DFT results

Sr3Pt2Ge2 in Immm / DFT (r2SCAN) / formation energy per atom -0.82 eV atom⁻¹
Na3La2TiS6 in C2/m / DFT (r2SCAN) / formation energy per atom -1.90 eV atom⁻¹
K2TlGaCl4 in P2/m / r²SCAN+rVV10 / formation energy per atom -1.60 eV atom⁻¹
Sc2FeAgC in P4/mmm / DFT (r2SCAN) / formation energy per atom -0.38 eV atom⁻¹
ZrGa2 in Imma / DFT (r2SCAN) / formation energy per atom -0.64 eV atom⁻¹
Y2Ir2Ga in C2/c / DFT (r2SCAN) / formation energy per atom -0.94 eV atom⁻¹
La3Cu3Zn8 in Immm / DFT (r2SCAN) / formation energy per atom -0.28 eV atom⁻¹
La5Pd5Au2 in C2/m / DFT (r2SCAN) / formation energy per atom -0.84 eV atom⁻¹
Ba2TiTaS6 in R-3m / DFT (r2SCAN) / formation energy per atom -1.85 eV atom⁻¹
CdUTiO6 in P-31c / DFT (r2SCAN) / formation energy per atom -2.84 eV atom⁻¹
La6AgAu3 in P21/m / DFT (r2SCAN) / formation energy per atom -0.57 eV atom⁻¹
La2ScIn in P21/m / DFT (r2SCAN) / formation energy per atom -0.31 eV atom⁻¹
ordered Ta0.5Nb0.5B in Amm2 / DFT (r2SCAN) / formation energy per atom -0.87 eV atom⁻¹
Ba2Ag3Au4In in P-4m2 / DFT (r2SCAN) / formation energy per atom -0.45 eV atom⁻¹
YBiSiO5 in Pbca / DFT (r2SCAN) / formation energy per atom -2.84 eV atom⁻¹
Ca5PbBr12 in C2/m / r²SCAN+rVV10 / formation energy per atom -2.08 eV atom⁻¹
GeNb2Te4 in P21/c / r²SCAN+rVV10 / formation energy per atom -0.55 eV atom⁻¹
Tl3Ce3FeSe8 in R-3m / r²SCAN+rVV10 / formation energy per atom -1.25 eV atom⁻¹
AuIn2Se4 in I-4 / r²SCAN+rVV10 / formation energy per atom -0.39 eV atom⁻¹
Ba2SrFe2O6 in I4/mmm / r²SCAN+U / formation energy per atom -2.51 eV atom⁻¹
K3NdBi2Se6 in C2/m / r²SCAN+rVV10 / formation energy per atom -1.30 eV atom⁻¹
Fe5RhIr2 in I4/mmm / DFT (r2SCAN) / formation energy per atom -0.19 eV atom⁻¹
La5Si2Bi2 in Cmce / r²SCAN+rVV10 / formation energy per atom -0.97 eV atom⁻¹
CaLa2CoBi in P4/mmm / r²SCAN+rVV10 / formation energy per atom -0.50 eV atom⁻¹